Simulation summary

[r2SCAN+rVV10] one Cs atom on a free-standing graphene membrane with a F-terminated nanopore made by removing one six-membered ring, with 6 rim atoms bearing one F each, where it lands (remark: the spin state depends on the k-mesh): m_Hirshfeld(Cs) = 0.00 Bohr magnetons, total magnetic moment = 0.63 Bohr magnetons
[r2SCAN+rVV10] single Cs adatom on a free-standing pristine 1H-WS2 monolayer, where it lands (remark: the spin state depends on the k-mesh): m_Hirshfeld(Cs) = 0.00 Bohr magnetons, total magnetic moment = 1 Bohr magnetons
[r2SCAN+rVV10] single Cs adatom on a free-standing pristine GaS monolayer, where it lands (remark: the spin state depends on the k-mesh): m_Hirshfeld(Cs) = 0.01 Bohr magnetons, total magnetic moment = 1 Bohr magnetons